First-principles data

transition-state theory on rev-vdW-DF2//r²SCAN+rVV10 run on non-crystalline HfO2 with 6.7 surface OH groups per square nanometer, reaction O-H* + Hf(NMe2)4 → O-Hf(NMe2)3* + HNMe2 (Hf(NMe2)4 = tetrakis(dimethylamido)hafnium) at a full inhibitor layer of dichlorodimethylsilane (bound by SiMe2Cl2 + H* → SiC2H6Cl* + HCl; 3.3 per nm²), surface cell area 1.19 nm², p = 10 Pa (remark: not checked against measurements; a surface atom is drawn up, over an unknown barrier; one patch of a glass that a learned potential made; with estimated vibrations) finished: log10 of the net rate per site in s⁻¹, ignoring competing reactions (150 °C) = -26.1, log10 of the net rate per site in s⁻¹, ignoring competing reactions (250 °C) = -22.1, log10 of the net rate per site in s⁻¹, ignoring competing reactions (350 °C) = -19.4